First-principles data

Calculations on 2H-MoTe2 (P63/mmc) (+1% uniaxial strain along [11-20]) with rev-vdW-DF2 yield a lowest zone-center optical phonon frequency (negative if imaginary) of 24.61 cm^-1.

With GFN1-xTB (tight binding), we obtain for WZrMo₂S₈ (P6̄m2) (remark: doubtful: it relaxed to a cell whose proportions differ from the given one's by over 8%) a lowest zone-center optical phonon frequency (negative if imaginary) of 15.47 cm^-1.

With DFT-HSE06, we obtain for Rb2NaInBr4 (P2/m) a lowest zone-center optical phonon frequency (negative if imaginary) of 28.76 cm^-1.

Calculations on LuFeNO (P4/mmm) with DFT-HSE06 yield a lowest zone-center optical phonon frequency (negative if imaginary) of 83.83 cm^-1.